Simulation summary

ωB97M-V//ωB97X-D3(BJ) gives the O⁻ + IrO(OH)2 dissociation channel of isolated IrO2(OH)2⁻ (remark: not checked against measurements; unsure, as CCSD(T) disagrees) a dissociation energy at 0 K of 4.46 eV.

rev-vdW-DF2 gives subsurface interstitial H under the Co/Si-terminated CoSi(100) surface (the most weakly bound atom of an adsorbed layer of 10.3 H atoms/nm² (8 per cell), with the others left on the surface, most stable site 2.15 to 4.3 Å deep) (remark: metastable, as a structure with two adatoms bonded lies lower) a signed vertical distance of H above the clean slab's top atoms of -3.87 angstrom, a shortest H–Co distance of 1.66 angstrom, a shortest H–Si distance of 2.10 angstrom, a r(H···H) to the closest other H in the layer of 5.75 angstrom and a partial charge on H from Bader analysis of -0.24 e.

r2SCAN+rVV10 predicts that GeCl4 adsorbed on the clean Si-Co-Si-terminated CoSi2(111) surface (not dissociated, surface concentration 0.91E14 cm-2) (remark: at best metastable, as a reacted form is lower in r2SCAN+rVV10) has a minimum nonbonded Cl(ads)···Si(surf) distance of 3.86 angstrom and a maximum adsorption-induced Ge–Cl bond length change of 0.004 angstrom.

DFT (LDA) predicts that wurtzite GaN with Lu on 50% of the cation sites (stress-free, one quasi-random Ga24Lu24N48 cell) (remark: not checked against measurements) has a c-axis longitudinal speed of sound under open-circuit conditions of 4.97 km s⁻¹.

transition-state theory on r2SCAN+rVV10 gives the reaction Ru(tmm)(CO)3 → Ru(tmm)(CO)2* + CO (Ru(tmm)(CO)3 = tricarbonyl(trimethylenemethane)ruthenium) at a full inhibitor layer of aniline (bound by aniline + OH* → C6H6N* + H2O; 2.7 per nm²), less one molecule per cell, on amorphous TiO2 surface with an OH density of 4.1 nm⁻² (surface cell area 1.46 nm², p = 10 Pa) (remark: not checked against measurements; an unconfirmed saddle; one patch of a glass that a learned potential made; with estimated vibrations) a log10 of the pre-exponential factor for the reaction from the adsorbed state in s⁻¹ at 250 °C of 12.7 and a decadic logarithm of the rate coefficient in s⁻¹ for reaction out of the adsorbed state at 250 °C of -2.7.

r2SCAN+rVV10 gives a short-circuited CoSi2(001)/Hf0.5Zr0.5O2(001)/CoSi2(001) capacitor with a ferroelectric Pca2_1 film and Co-terminated electrodes (8-cation-layer single-domain film, chemically ordered alloy, fluorite-type CoSi2 electrodes strained to match it, atomically abrupt interfaces, cubic fluorite as the polarization reference) (remark: not checked against measurements) an average out-of-plane polar off-centering of cations relative to anions in the bulk of 0.29 angstrom.

PBE0-D3(BJ)//ωB97X-D3(BJ) gives the loss of H⁻ from H2SO4 on gas-phase electron attachment to leave neutral HOSO3 (parent molecule: sulfuric acid) (remark: not checked against measurements) a 0 K thermochemical limit for the reaction of 3.83 eV.

rev-vdW-DF2 predicts that cyclo-CCCCHCH adsorbed on Ru(10-15) has a net atoms-in-molecules (AIM) charge of the adsorbate of -1.10 e, a work-function difference between the surface with and without the adsorbate, one adsorbate per 1.35 nm² of -0.20 eV and a harmonic ν_max of the adsorbate of 3106 cm-1.

HSE06-D3(BJ)//r2SCAN+rVV10 gives the etch step *HfBr2 + HBr(g) → *HfBr2-Br + H (on 1 O) (HBr splitting its H-Br bond; once the site has reacted with 2 HBr) on bare monoclinic HfO2(001) (1.06 nm² cell) (remark: not checked against measurements; other bonds change too; the product isn't quite the equation's; the surface is metastable, as it has a lower form) an activation barrier in the reverse direction of 1.17 eV.

DFT (r2SCAN) predicts that a recoiling O atom in SiO2 (α-quartz structure, bonded to 2 Si, 180-atom cell at 0 K, kicked about 3° off [0001], 68° from pointing at a bonded neighbour, on a line that passes 1.2 Å from the O atom 3.0 Å ahead, one trajectory after a recoil of 14.3 eV) (remark: not checked against measurements) has a stored energy E_stored of the displacement damage after structural relaxation of 7.82 eV.

r2SCAN+rVV10 gives HfBr4 adsorbed on hydroxylated α-Al2O3(0001), with 15.3 bridging OH per nm² (coverage 0.73 per nm², intact) a net QTAIM charge of the adsorbate of -0.10 e and a vacuum-level change caused by the adsorbate of 2.08 eV.

binary-encounter-Bethe (BEB) theory on Hartree-Fock orbitals with an ωB97M-V threshold gives gaseous MoO2Cl(OtBu) (name: (tert-butoxo)chlorodioxomolybdenum) (remark: not checked against measurements; Hartree-Fock's electronic state may differ from DFT's) a total electron-impact ionization cross section at 100 eV of 19.5 Å², a total electron-impact ionization cross section at 200 eV of 16.2 Å², a total electron-impact ionization cross section at 500 eV of 9.86 Å² and a total electron-impact ionization cross section at 1000 eV of 6.07 Å².

hybrid DFT (HSE06) predicts that the point defect As(Al) in AlN (aluminum nitride) (energetically preferred configuration in each charge state) (remark: not checked against measurements) has a defect level E(0/-2) − Ev, hydrostatic strain with ΔV/V₀ = -1.5% of 4.636 eV, a defect level E(0/-2) − Ev, hydrostatic strain with ΔV/V₀ = +1.5% of 4.498 eV, a thermodynamic transition level ε(0/-2) relative to the valence band maximum under -2% biaxial strain in the (001) plane of 4.890 eV, a thermodynamic transition level ε(0/-2) relative to the valence band maximum under +2% biaxial strain in the (001) plane of 4.188 eV, a (0/-2) charge transition level above the VBM at -1% strain under uniaxial stress along [100], most favorable defect orientation of 4.613 eV and a (0/-2) charge transition level above the VBM at +1% strain under uniaxial stress along [100], most favorable defect orientation of 4.490 eV.

DFT (r2SCAN) gives Re at the Cu/β-Si3N4 coincidence phase boundary, (111) plane of Cu against (0001) plane of β-Si3N4 (interfacial solute density of one atom per 0.50 nm², 9:1 surface cells in coincidence at 0°, Si3N4 side strained by -0.3% and -0.3%) (remark: not checked against measurements; an idealized interface, with no sites tried inside the Si3N4; the conductor would break within itself first; the fracture surfaces are metastable; includes a transfer of charge that parted faces wouldn't have) a solute free-surface segregation energy, Si3N4 fracture surface vs bulk Cu substitutional site (negative if favourable) of 0.06 eV.

rev-vdW-DF2 predicts that SiH3Br(ads) → SiH2Br(ads) + H(ads) on Si-terminated Mo3Si(110) (remark: not checked against measurements) has a reaction energy for separately adsorbed reactants and products of 0.22 eV.

rev-vdW-DF2 gives the reaction CCCHCHCHO* → CCCHCCHO* + H* on Cu(111) (remark: not checked against measurements) a reaction energy for separately adsorbed reactants and products of 0.36 eV.

LC-ωPBE-D3(BJ)/SMD//B3LYP-D4 gives the aqueous cleavage of the Si-O bond of Si(OSiH3)2(CH3)-OSiH3 (a cluster model of a low-k organosilicate) by acetic acid (3 additional explicit H₂O, etchant at 1 mol L⁻¹, alternative pathway (associative) rather than the lowest found) (remark: this method missed its lab check) a free energy of activation ΔG_act (25 °C, max. rise from reactants or any prior minimum) of 102.6 kJ/mol.

r2SCAN-D4//ωB97X-D3(BJ) gives the gas-phase dissociation GeCl2(NH2) → GeCl(NH2) + Cl (remark: not checked against measurements) a bond cleavage energy at 0 K of 2.14 eV.

r2SCAN + transition-state theory predicts that interstitial H in amorphous InGaZnO4 of low density (4.75 g/cm³) (remark: a learned potential made the glass; the activation energy is too high, to judge by measurements) has a sample-to-sample σ of the diffusion activation energy Ea(D), charge +1, temperature range 100–400 °C of 0.21 eV.

hybrid DFT (HSE06) gives the point defect Ti(C) in 3C-silicon carbide (+2 charge state, Ti relaxes to an interstitial-like position next to the vacated site) (remark: from a small supercell, whose images affect the defect strongly) a Ti–C distance for the 3 nearest C atoms among the neighbors of Ti and of its initial site of 2.07 angstrom, a Ti–C stretching force constant for the 3 nearest C atoms among the neighbors of Ti and of its initial site of 9.0 eV/Å², a Ti–Si distance for the 3 nearest Si atoms among the neighbors of Ti and of its initial site of 2.28 angstrom, a Ti–Si stretching force constant for the 3 nearest Si atoms among the neighbors of Ti and of its initial site of 15.7 eV/Å², a d(Ti–Si) for the 4th closest Si atom among the neighbours of Ti and of its initial site of 3.16 angstrom and a longitudinal spring constant between titanium and its 4th nearest silicon atom among the neighbors of its relaxed and initial positions of -0.3 eV/Å².

scalar-relativistic Hartree-Fock gives an isolated pair of neutral F and V atoms (lowest electronic state found, relative to the separate atoms) (remark: not checked against measurements) an interatomic potential energy U(r) at r = 1.5 Å of -1.766 eV.

DFT (r2SCAN) gives oxygen vacancy in amorphous In–Zn–O (In:Zn = 2:1) (remark: a learned potential made the glass; not checked against measurements; the RPA puts such levels lower in energy; leaves out sites that trap nothing; some of its traps are shallow in r2SCAN, and may ionise in a larger cell) a standard deviation over sites of the Fermi level at which charge states +2 and 0 have equal formation energy of 0.33 eV, a site-to-site variation (standard deviation) of the +2/0 level, after any energetically favourable hop at each charge of 0.31 eV and a site-to-site standard deviation of the ε(+2/0) charge-transition level, both charge states at the same site of 0.35 eV.

hybrid DFT (HSE06) predicts that monoclinic (P21/c) Hf0.5Zr0.5O2 with S on 3.12% of the anion sites (no applied stress, one SQS realization with cell contents Hf16Zr16O62S2) (remark: not checked against measurements) has a min(apc, bpc, cpc) of 5.154 angstrom, an intermediate pseudocubic lattice constant of 5.249 angstrom and a largest pseudocubic lattice parameter of 5.264 angstrom.

HSE06 on r2SCAN geometries gives an O atom (bonded to 2 In and 2 Zn; 3.10 Å from the defect) (the higher in coupling of 2 such) at an O vacancy (charge 0; the missing O was bonded to 3 In and 1 Zn; nearest metals Zn at 1.6 Å, In at 2.0 Å, In at 2.2 Å, In at 2.4 Å and In at 3.6 Å) in amorphous indium gallium zinc oxide with an atomic ratio of In:Ga:Zn = 5:1:3 (remark: such values missed their lab check; a learned potential made the glass; it may ionize in a larger cell; the sign means little, as η is near 1) a ¹⁷O NMR quadrupolar coupling parameter C_Q of 2.35 MHz.

LAK predicts that tetragonal intermetallic Au2Be (space group #139) (remark: not checked against measurements) has an areal ballistic conductance for transport normal to the (001) plane of 0.834 ×10¹⁵ S/m², an areal ballistic conductance for transport normal to the (100) plane of 0.869 ×10¹⁵ S/m², an areal ballistic conductance for transport normal to the (110) plane of 0.835 ×10¹⁵ S/m², an areal ballistic conductance for transport normal to the (101) plane of 0.859 ×10¹⁵ S/m², an areal ballistic conductance for transport normal to the (111) plane of 0.852 ×10¹⁵ S/m² and an orientation-averaged ballistic conductance per unit area of 0.858 ×10¹⁵ S/m².

scalar-relativistic r2SCAN gives a pair of neutral Ga and Br atoms in vacuum (projectile: Br, target: Ga at rest, energy: lab frame, scattering: classical, potential: repulsive part, state: lowest found) (remark: not checked against measurements) a nuclear stopping cross-section εn at an incident energy of 215 eV of 419 eV Å², a nuclear stopping cross-section εn at an incident energy of 644 eV of 780 eV Å², a nuclear stopping cross-section εn at an incident energy of 2146 eV of 1460 eV Å² and a nuclear stopping cross-section εn at an incident energy of 6438 eV of 2270 eV Å².

DFT (LDA) predicts that tetragonal P42/nmc HfO2 with Si and Ce substituting 6.25% and 6.25% of the cations, respectively (no applied stress, one SQS realization with cell contents Hf28Si2Ce2O64) (remark: the same calculation in r2SCAN+rVV10 missed its lab check; the tetragonal cell is distorted, and is tetragonal only on average; the cell is held, and may deform if free; linear only in small fields) has a direction-averaged clamped-strain static permittivity of 35.9, a smallest eigenvalue of the static εr tensor at zero strain change of 19.4, an intermediate principal static dielectric constant at constant strain of 39.6 and a largest principal static εr at constant strain of 48.8.

hybrid DFT (HSE06) gives the point defect Au(In) in bixbyite indium oxide (energetically preferred configuration in each charge state) (remark: not checked against measurements) a formation energy change ΔE_form of the defect in charge state 0 for a -1.5% hydrostatic change in cell volume of 41 meV, a formation energy change ΔE_form of the defect in charge state 0 for a +1.5% hydrostatic change in cell volume of -42 meV, a ΔEf at -2% biaxial strain in the (001) plane, lowest-energy defect orientation, q = 0 of -1 meV, a ΔEf at +2% biaxial strain in the (001) plane, lowest-energy defect orientation, q = 0 of -142 meV, a formation energy at -1% strain under [110] uniaxial stress relative to the unstrained crystal, charge state 0, energetically most favourable orientation of -65 meV and a formation energy at +1% strain under [110] uniaxial stress relative to the unstrained crystal, charge state 0, energetically most favourable orientation of -70 meV.

r2SCAN ΔSCF on r2SCAN+rVV10 geometries predicts that a C atom (bonded to 3 H and N; one of 4 alike) of intact adsorbed SiMe2(NMe2)2 on bare W(110) surface (coverage = 0.88/nm2) (remark: not checked against measurements; at best metastable, as a reacted form is lower) has a ΔBE(C 1s) vs. C bonded to 3 H and N in Me2Si(NMe2)2(g) after adding Φ of the adsorbate-free surface of -0.20 eV, an initial-state part of the C 1s shift (relative to C bonded to 3 H and N in gaseous SiMe2(NMe2)2, after adding the adsorbate-free surface's work function) of 2.25 eV and a final-state (screening) part of the C 1s shift (relative to C bonded to 3 H and N in gaseous SiMe2(NMe2)2, after adding the adsorbate-free surface's work function) of -2.45 eV.

LAK ΔSCF on r2SCAN geometries gives a Si atom (bonded to 4 O at 1.62 to 1.67 Å; 5.0 Å into the amorphous SiO2 from the electrode's outer plane) in a stack of Ru(0001)/a-SiO2/Ru(0001) (+1.1 O/nm²) (remark: atoms' shifts narrowly missed their lab check; one small model of the interface; the shift's zero is unsure by a few tenths of an eV; the frozen core made Si's shifts 12% too large in test molecules) a ΔBE(Si 2p) vs. the mean in amorphous SiO2 at 3–5.5 Å from the metal of -0.21 eV.

RPBE//rev-vdW-DF2 gives SiH2Cl2 adsorbed on Ni-terminated δ-Ni2Si(100) (axes b < a < c) precovered with 2.9 PF3 per nm² (surface cell area 1.05 nm²) (remark: the same calculation in rev-vdW-DF2 missed its lab check on clean surfaces; the layer rearranges into a higher form than its reference, and a lower one may exist; it may split as it lands) an energy of adsorption (negative = exothermic) of -0.36 eV and a change in adsorbate binding energy from the clean surface (positive = weakened, negative = strengthened) of 0.66 eV.

RPBE gives a non-defective Si–O linkage near the a-SiO2/a-InGaZnO4 heterointerface (model 2) (2.1 Å into the amorphous SiO2 from interface 1, total charge 0, reaction: Si-O + H2 → Si-H + H-O) (remark: one path at one site in one model; may include a change elsewhere in the stack; not checked against measurements) an energy of the transition state relative to the final state of 0.97 eV.